Within r²SCAN, InSc3CN (P-3m1, no. 164) is found to have an imaginary part of the dielectric constant due to interband transitions at 3 eV of 8.6 and an imaginary part of the dielectric constant due to interband transitions at 5 eV of 6.9. Within r2SCAN+U, bixbyite-type chromia is found to have a mean Cr Bader volume of 8.0 Å3 and a mean O Bader volume of 11.4 Å3.